Computed values

crystal  space group  theory  result
WPdPt4  Pmmm  r²SCAN  states at Fermi level with spin-orbit coupling 0.72 per eV per atom
Zr4AuC2Sb  P-6m2  r²SCAN  states at Fermi level with spin-orbit coupling 0.57 per eV per atom
UCr2Si2  I4/mmm  r²SCAN  states at Fermi level with spin-orbit coupling 0.92 per eV per atom
Ni3Pt  Pmm2  r²SCAN  states at Fermi level with spin-orbit coupling 1.24 per eV per atom; cohesive energy with spin-orbit coupling 4.72 eV/atom
NbPdTe5  Pnma  r²SCAN+rVV10  states at Fermi level with spin-orbit coupling 0.27 per eV per atom
Nb6IrSb  Pm-3  r²SCAN  states at Fermi level with spin-orbit coupling 0.98 per eV per atom
Cu3MoTe4  P-43m  r²SCAN+rVV10  states at Fermi level with spin-orbit coupling 0.38 per eV per atom
IrPd3Ge2  Ibam  r²SCAN  states at Fermi level with spin-orbit coupling 0.37 per eV per atom
AcRhSnO6  P-31c  r²SCAN  states at Fermi level with spin-orbit coupling 0.22 per eV per atom
Sr2Pd6SnB  R-3m  r²SCAN  states at Fermi level with spin-orbit coupling 0.39 per eV per atom
Hf2WSi2  P4/mbm  r²SCAN  states at Fermi level with spin-orbit coupling 0.20 per eV per atom; cohesive energy with spin-orbit coupling 6.54 eV/atom
La2CoSn4  Amm2  r²SCAN  states at Fermi level with spin-orbit coupling 0.41 per eV per atom
Nb7Te6  P-1  r²SCAN  states at Fermi level with spin-orbit coupling 0.44 per eV per atom
Ti3TaIr2  P4/mmm  r²SCAN  states at Fermi level with spin-orbit coupling 0.64 per eV per atom; cohesive energy with spin-orbit coupling 6.37 eV/atom
AgNpTiS4  Imma  r²SCAN  states at Fermi level with spin-orbit coupling 0.26 per eV per atom
Pt3Bi2Se2  I213  r²SCAN  states at Fermi level with spin-orbit coupling 0.24 per eV per atom
Cs2CuAmCl6  Fm-3m  r²SCAN+rVV10  states at Fermi level with spin-orbit coupling 0.37 per eV per atom
Zr5RhSb3  P63/mcm  r²SCAN  states at Fermi level with spin-orbit coupling 0.87 per eV per atom
Zn8Sb  I4/mmm  r²SCAN  states at Fermi level with spin-orbit coupling 0.30 per eV per atom
Ba2AgZrTe5  Cmc21  r²SCAN+rVV10  states at Fermi level with spin-orbit coupling 0.37 per eV per atom
Ba4TeAt4  C2/m  r²SCAN+rVV10  states at Fermi level with spin-orbit coupling 0.48 per eV per atom
Ta3GaB2  P63/mmc  r²SCAN  states at Fermi level with spin-orbit coupling 0.28 per eV per atom
MgAuIn  F-43m  r²SCAN  states at Fermi level with spin-orbit coupling 0.38 per eV per atom
CaHfNi10  Pmmm  r²SCAN  states at Fermi level with spin-orbit coupling 0.76 per eV per atom; cohesive energy with spin-orbit coupling 4.65 eV/atom